| compound | space group | case | theory | calculated gap between filled and empty levels [eV] |
|---|---|---|---|---|
| tetragonal Ga$_{6}$PAs$_{5}$ | P$\bar{4}$m2 | neutral Ga-on-As antisite defect (site 3 of 3), 24-atom simulation cell | r²SCAN-L | 0.000 |